DFT results

isotropic Eliashberg theory in r²SCAN gives Zr2BeAs in P21/m, No. 11 a superconducting critical temperature Tc (isotropic Migdal–Eliashberg, r2SCAN) of 0.0 K.
r²SCAN+rVV10 predicts that RbHg2In4 in I4/mmm has a ΔEf of -0.07 eV/atom.
r2SCAN predicts that rhombohedral Al4C3 in R-3m has a modulus of elasticity in shear of 124 GPa and an E of 300 GPa.
r2SCAN predicts that YCoNi in Imma has a max. atomic moment of 1.57 Bohr magnetons, a saturation magnetization of 0.00 T, an abs(P(EF)) of 0.00 % and a ferromagnetic stabilization energy relative to the lowest competing magnetic order of -5 meV per magnetic atom.
r²SCAN+rVV10, from the Fermi surface gives Bi3Sb2Te2 in C2/m, No. 12 a ⟨ħω_p⟩ of 2.79 eV.
r²SCAN+rVV10 gives CaSc2O4 in Pnma, No. 62 a D_calc of 3.96 g/cm^3, an energy above the convex hull of competing phases of -24 meV per atom and a cohesion energy of 6.90 eV/atom. Experiment gives CaSc2O4 (Pnma) a density of 3.89 g/cm³.
AMSET without the carriers' screening of phonons (r²SCAN's bands fitted to HSE06's, with spin-orbit coupling) predicts that Sr4BiNTe in I4mm, No. 107 has a hole mobility at 600 K (AMSET) of 17 cm²/Vs, a maximum p-type power factor at 600 K from AMSET of 4.4 μW/(cm K²), an AMSET thermopower at 600 K for 10¹⁹ cm⁻³ hole doping of 288 μV/K, a p-type zT_max at 600 K for an assumed κ_lat of 0.17, a μh (AMSET, 600 K, second-best axis) of 22 cm²/Vs and a 1/τ_POP (holes, pure crystal, 600 K) of 207.6 per ps.
r²SCAN+rVV10, with independent particles gives Al5Se8 in F-43m (gap: HSE06, wavelength: 193, period: 100, width: 30, height: 300) a 193 nm refractive index (RI) of the film of 2.57 and an extinction coefficient k of the film at 193 nm of 2.31.